DFT results

The Ru_{Ti} defect in rutile (TiO2) (charge +3, spin 1/2, about Cs symmetry, nucleus: Ti with 6 O at 1.84 to 2.11 Å, 3.09 Å from the atom with the most spin, mean of 2 alike) was studied in PBEsol on HSE06 geometries (remark: not checked against measurements), where its quadrupole coupling constant eQV_zz/h for titanium-47 equals 12.7 MHz.
Within r2SCAN on HSE06 geometries, the Ge_{Al}–Ti_{Al} center in w-AlN (charge +1, spin 1/2, about Cs symmetry, nucleus: Ti with 4 N at 1.95 to 2.11 Å, part of the defect and with the most spin) (remark: not checked against measurements) is found to have a quadrupole coupling constant eQV_zz/h for titanium-47 of -32.1 MHz.
C on O's site next to Ti on Zr's site in monoclinic ZrO2 [P21/c] (charge +1, spin 1/2, on the O site with 3 Zr at a mean 2.09 Å, about C1 symmetry, nucleus: Ti with 1 C at 1.97 Å and 6 O at 1.98 to 2.28 Å, part of the defect, 1.97 Å from the atom with the most spin) was studied in HSE (remark: not checked against measurements; this charge is never the stable one; the sign means little, as η is near 1), where its quadrupole coupling constant eQV_zz/h for titanium-47 equals 31.8 MHz and its nuclear quadrupole coupling asymmetry η equals 0.90.
The N_{O}–Ti_{Mg} center in rock-salt MgO (charge 0, spin 1/2, about C4v symmetry, nucleus: Ti with 1 N at 1.89 Å and 5 O at 2.13 to 2.20 Å, part of the defect and with the most spin) was studied in r2SCAN on HSE06 geometries (remark: not checked against measurements), where its quadrupole coupling constant eQV_zz/h for titanium-47 equals 1.81 MHz.
Ge on Ga's site next to Ti on Ga's site in beta-Ga2O3 [C2/m] (charge +1, spin 1/2, on the Ga site with 4 O at a mean 1.84 Å and the Ga site with 6 O at a mean 2.00 Å, about C1 symmetry, nucleus: Ti with 6 O at 1.96 to 2.13 Å, part of the defect and with the most spin) was studied in r2SCAN on HSE06 geometries (remark: not checked against measurements), where its quadrupole coupling constant eQV_zz/h for titanium-47 equals 29.3 MHz.
Within DD-PBE0 on HSE06 geometries, the N_{C}–Ti_{Si} center in 4H-SiC (4H polytype, charge 0, spin 1/2, on the hexagonal site of C and the quasi-cubic site of Si, about Cs symmetry, nucleus: Ti with 3 C at 2.01 to 2.13 Å and 1 N at 2.11 Å, part of the defect and with the most spin) (remark: not checked against measurements) is found to have a quadrupole coupling constant eQV_zz/h for titanium-47 of -28.6 MHz.
The Sn_{Hf}–Ti_{Hf} center in m-HfO2 (charge +1, spin 1/2, about C1 symmetry, nucleus: Ti with 7 O at 1.89 to 2.24 Å, part of the defect, 2.06 Å from the atom with the most spin) was studied in PBEsol on HSE06 geometries (remark: not checked against measurements), where its quadrupole coupling constant eQV_zz/h for titanium-47 equals 11.0 MHz.